{"compound": "4H-SiC", "system": "nearest-neighbor Sc_{Si}–Cl_{C} pair, 4H polytype, charge -2, on the C site with 4 Si at 1.88 to 1.90 Å and the Si site with 4 C at 1.88 to 1.89 Å, atom: Cl with 3 Si at 2.12 to 2.57 Å and 1 Sc at 2.31 Å, part of the defect", "method": "HSE06 ΔSCF on r2SCAN geometries", "remark": "such values missed their lab check, which had only other elements", "Cl 2p BE shift referenced to the chlorine-on-carbon defect with charge +3 [eV]": -3.06}
{"compound": "nitrided SiO2 on the polar faces of 4H-SiC", "system": "O atom (bonded to 2 Si at 1.59 to 1.70 Å with an angle of 134°; 1.8 Å from the defect's centre; 2.1 Å into the amorphous SiO2 from the interface at the C face (000-1) of 4H-SiC) at an O vacancy (charge +2; 1.5 Å into the amorphous SiO2 from the interface at the C face (000-1) of 4H-SiC) in a stack", "method": "HSE", "remark": "one small model of the interface", "ground-state intrinsic atomic orbital (IAO) charge on the oxygen atom [e]": -0.87}
{"compound": "amorphous HfO2 on an amorphous In3GaZn2O8 substrate", "system": "Hf atom (bonded to 6 O at 2.00 to 2.33 Å; 2.2 Å from the defect's centre; at the interface) at an O vacancy (charge +2; 0.1 Å into the amorphous HfO2 from the interface) in a stack", "method": "HSE06 ΔSCF", "remark": "atoms' shifts narrowly missed their lab check; one small model of the interface; includes a wider rearrangement of the stack; atoms move off their sites; the frozen core made Hf's shifts 21% too large in test molecules", "change in the same atom's Hf 4f binding energy on introducing the defect [eV]": 0.46}
{"compound": "O2 adsorbed on Ir(111) precovered with 2.5 Me-amd per nm²", "system": "1.61 nm² cell, Me-amd: N,N'-dimethylacetamidinate", "method": "rev-vdW-DF2", "remark": "this method missed its lab check on clean surfaces; an adsorbed state may be short-lived; the clean surface's cell may differ in width", "change in adsorption energy relative to the clean surface (positive = weaker binding) [eV]": -0.32}
{"compound": "amorphous phase of In-Ga-Zn-O with 3:2:1 cation stoichiometry", "system": "O atom (bonded to 2 In and 2 Ga; 2.65 Å from the defect) at an O vacancy holding one H (charge +1; as H on metal; the missing O was bonded to 1 In, 1 Ga and 2 Zn; nearest metals In at 2.0 Å, Zn at 2.1 Å, Zn at 2.3 Å, Ga at 2.5 Å and In at 3.6 Å)", "method": "HSE06 on r2SCAN geometries", "remark": "such values missed their lab check; a learned potential made the glass; includes a lasting rearrangement of the glass", "electric quadrupole coupling constant C_Q of the O-17 nucleus [MHz]": 4.94}
{"compound": "InP", "system": "nearest-neighbor P_{In}–Be_{In} pair, charge -1, Cs symmetry, local vibrational mode: the 5th highest of 13 found about its light atoms", "method": "r²SCAN", "remark": "further local modes may be missing; the cell may be too small; may lie within the host's longitudinal optical band", "harmonic frequency [cm^-1]": 352}
{"compound": "amorphous In-Ga oxide (In:Ga = 1:5)", "system": "Ga atom (neighbours O at 1.79, 1.83, 1.84 and 1.86 Å; nearest metal Ga at 2.71 Å; 2.2 Å from the defect) at an O vacancy (charge +2; the missing O was bonded to 1 In and 2 Ga; nearest metals Ga at 2.2 Å, Ga at 2.4 Å, Ga at 2.8 Å, Ga at 2.8 Å and In at 2.9 Å)", "method": "HSE06 ΔSCF on r2SCAN geometries", "remark": "not checked against measurements; a learned potential made the glass; without the cell's charged background, about 0.2 eV higher per unit of positive charge", "Ga 2p chemical shift in binding energy, referenced to the average of all Ga sites in the defect-free film [eV]": 0.10}
{"compound": "HfF4(100) with an extra HfF4 formula unit", "system": "reaction HfH3* + F* → HfH3F(g) at the added Hf atom (originally bonded to 6 F), 1.52 nm² cell", "method": "r2SCAN+rVV10", "remark": "not checked against measurements", "energy cost of releasing the etch product from the surface into the gas phase [eV]": 2.88}
{"compound": "Sb2Te3", "system": "Sb primary knock-on atom (PKA), tetradymite structure, bonded to 6 Te, 140-atom cell at 0 K, at r2SCAN+rVV10's lattice, kicked along [-0.38 -0.62 1 0.15], 31° from pointing at a bonded neighbour, on a line that passes 1.5 Å from the Te atom 2.6 Å ahead, one trajectory after a recoil of 7.57 eV", "method": "r2SCAN molecular dynamics", "PE at 80.4 fs, referenced to the perfect lattice [eV]": 2.93, "PE at 116.24 fs, referenced to the perfect lattice [eV]": 4.88, "PE at 176.24 fs, referenced to the perfect lattice [eV]": 5.56, "PE at 258.74 fs, referenced to the perfect lattice [eV]": 5.11, "PE at 386.24 fs, referenced to the perfect lattice [eV]": 3.92, "PE at 573.74 fs, referenced to the perfect lattice [eV]": 3.87}
{"compound": "Al2Sc", "space_group": "Fd-3m", "system": "free-standing 1.07 nm thick (100) film, 11 atomic layers, both faces Al-terminated", "method": "r²SCAN", "remark": "not checked against measurements", "excess energy with respect to bulk at 0 K with metallic aluminum as the reference for surplus atoms [eV per atom]": 0.297, "surface energy per nominal area at 0 K (excess atoms referenced to Al metal) [J/m^2]": 1.42}
{"compound": "clean Ni(100)", "system": "etch step HF(g) → F (on 2 Ni) + H (on 2 Ni) (HF breaking its H-F bond), 0.96 nm² cell", "method": "r2SCAN+rVV10", "ZPVE correction to the activation barrier from the adsorbed state [eV]": -0.14, "zero-point vibrational energy correction to the TS energy, with separated reactants as the zero of energy [eV]": -0.13, "zero-point correction to the adsorption energy before reaction [eV]": 0.01, "zero-point energy correction to the reaction energy, from separated reactants to product [eV]": -0.04}
{"compound": "gas-phase dissociative ionization e⁻ + SiCl3(iPr-amd) → SiCl2(iPr-amd) + Cl⁺ + 2 e⁻", "system": "iPr-amd: N,N'-diisopropylacetamidinato", "method": "PBE0-D3(BJ)//ωB97X-D3(BJ)", "remark": "not checked against measurements", "reaction threshold energy from thermochemistry at 0 K [eV]": 17.38}
{"compound": "the reaction Ni(CH3N(CH3)CH2C(CH3)O)(dmap)* → Ni(dmap)* + CH3N(CH3)CH2C(CH3)O* on Al-terminated Ni2Al3(10-11)", "system": "dmap: 1-dimethylamino-2-propoxide", "method": "optB88-vdW//rev-vdW-DF2", "remark": "the same calculation in rev-vdW-DF2 missed its lab check; a bond is so stretched that an adsorbate may be little more than its pieces", "forward activation barrier from the adsorbed reactant [eV]": 0.91}
{"compound": "(Sc + W)-doped rutile TiO2 (16-f.u. cell, Ti sites substituted with 2 Sc and 1 W)", "system": "lowest arrangement found, stress-free, space group Cm, the ideal rutile cell's axes a ≤ b, single domain at 0 K and fixed strain", "method": "r2SCAN+rVV10 with PBEsol's Born charges and ε∞", "remark": "this method missed its lab check; the rutile cell can't hold a distortion that may lower it; a very soft mode makes the permittivity uncertain along one axis; functionals disagree on how polar it is; the cell is polar, so this may be a frozen ferroelectric's response; undoped rutile TiO2 comes out much too soft", "smallest principal static dielectric constant ε_s,min": 222, "intermediate principal static dielectric constant": 337, "static dielectric constant ε_s (largest principal component)": 750}
{"compound": "the sublimation Ga2(CH2SiMe3)4(OiPr)2(s) → Ga2(CH2SiMe3)4(OiPr)2(g) (CH2SiMe3 has SMILES C[Si](C)(C)[CH2-])", "system": "molecular crystal, space group P-1, 2 formula units per primitive cell, hypothetical packing copied from the In analogue", "method": "rev-vdW-DF2", "remark": "this method missed its lab check on differences between like compounds; this functional's sublimation energies depend on the pseudopotentials", "sublimation energy at 0 K without ZPE [kJ/mol]": 161.9, "sublimation enthalpy at 298 K from the static energy with a −2RT correction [kJ/mol]": 157.0, "cohesive energy of the crystal relative to unrelaxed molecules [kJ/mol]": 166.8, "energy change on relaxing an isolated molecule from its crystal geometry [kJ/mol]": -4.9}
{"compound": "the gas-phase dissociation S(OH)(OtBu) → S(OH) + OtBu", "method": "CCSD(T)//ωB97X-D3(BJ)", "remark": "not checked against measurements", "BDE(0 K) [eV]": 2.87}
{"compound": "Al2O3", "space_group": "R-3c", "system": "(01-12) cleavage through a layer of substitutional Si on Al sites, corundum-type structure, 2.05 Si per nm² or 1 per 2 primitive cells of the plane, neutral cell, cut between atomic planes 1.35 Å apart, with O outermost on both sides, with Si on the relaxed surface after cleaving", "method": "r²SCAN", "Bader charge on Si [e]": 2.43, "closest Si-O contact [Å]": 1.689, "vertical position of Si with respect to the outermost host atom (positive outward) [Å]": -0.18, "Si magnetic moment [Bohr magnetons]": 0.29}
{"compound": "diamond(111), with one H on each top C atom, after adsorbing 2.3 HF per nm²", "system": "0.88 nm² cell", "method": "HSE06//r2SCAN+rVV10", "remark": "a rebuilt layer, which a real surface needn't reach; r2SCAN+rVV10 missed its lab check on level shifts", "VBM of the upper half of the slab vs. vacuum [eV]": -5.21, "LUMO level of the upper half of the slab relative to vacuum [eV]": -0.92}
{"compound": "amorphous Ga2O3", "system": "O atom (bonded to 3 Ga; 3.10 Å from the defect) at an O vacancy (charge +2; the missing O was bonded to 3 Ga; nearest metals Ga at 1.9 Å, Ga at 1.9 Å, Ga at 2.0 Å, Ga at 3.1 Å and Ga at 3.2 Å)", "method": "HSE06 on r2SCAN geometries", "remark": "such values missed their lab check; a learned potential made the glass", "electric quadrupole coupling constant C_Q of the O-17 nucleus [MHz]": 6.71}
{"compound": "Ca-doped polar orthorhombic Hf0.25Zr0.75O2 (Pca2₁) with Ca on 3.12% of cation sites and charge-compensating vacancies on 1.56% of O sites", "system": "stress-free, one quasi-random Zr24Hf7CaO63 cell, uniform polarization reversal with oxygen crossing the cation planes, through Pbcm", "method": "LDA", "remark": "the same calculation in r2SCAN+rVV10 missed its lab check; real films switch at far lower fields", "homogeneous-switching coercive field from the path's steepest slope, forward [MV/cm]": 16.1, "backward intrinsic coercive field (maximum-slope estimate from the switching path) [MV/cm]": 16.2}
{"compound": "rutile GeO2", "space_group": "P4_2/mnm", "system": "nearest-neighbor N_{O}–F_{O} pair, charge +1, spin 1/2, about C2v symmetry, nucleus: O with 3 Ge at 1.81 to 1.91 Å, 2.94 Å from the atom with the most spin, mean of 2 alike", "method": "DD-PBE0 on HSE06 geometries", "isotropic ¹⁷O HFCC [MHz]": 1.61, "uniaxial hyperfine constant b of the oxygen-17 nucleus (A∥ = a + 2b) [MHz]": -0.18, "quadrupolar coupling constant χ of oxygen-17 [MHz]": 7.74, "integrated spin magnetization in the atom's Voronoi volume [electrons]": -0.003}
{"compound": "AuAl2", "space_group": "Fm-3m", "system": "O at a vacancy of Au near Au on Al's site", "method": "GGA-PBEsol", "remark": "not checked against measurements", "formation energy relative to that of interstitial O next to a vacancy of Al [eV]": -1.12}
{"compound": "gas-phase dissociation GaH2(hmds)⁻ → GaH(hmds)⁻ + H", "system": "hmds: bis(trimethylsilyl)amido", "method": "ωB97M-V//ωB97X-D3(BJ)", "remark": "not checked against measurements", "E_diss at 0 K [eV]": 2.07}
{"compound": "a-InZnO (In:Zn = 1:5)", "system": "Zn atom (bonded to 4 O at 1.90 to 2.11 Å), defect-free, quenched sample 3", "method": "HSE06 on r2SCAN geometries", "remark": "such values missed their lab check; a learned potential made the glass", "⁶⁷Zn quadrupole coupling C_Q (eQV_zz/h) [MHz]": -27.1}